DFT results

| compound | system | method | mean density of states in a window of roughly ±0.2 eV centred on E_F [states/eV per atom] |
|---|---|---|---|
| FeB-type HfSi (100) | film thickness 6.8 Å | DFT (LDA) | 0.454 |